Computed values

## InGa3AlSb5 in R3m, rhombohedral
DFT-LDA results
remark: doubtful: it includes the strain energy of another functional's geometry
formation energy per atom: -0.11 eV/atom

## Pt3CoAl4 in R3
EAM (force field) results
lowest q = 0 optical phonon frequency ν_opt (minus sign if imaginary): 52.86 cm⁻¹

## Cd5S2SeTe2 in R3m, rhombohedral, uniaxial strain ε = -1.5% along [0001]
DFT-LDA results
mean atomic volume: 28.0 Å³ per atom

## W3MoSe4Te4 in Pmm2, orthorhombic
PBE+D3(BJ) results
mean atomic volume: 22.1 Å³ per atom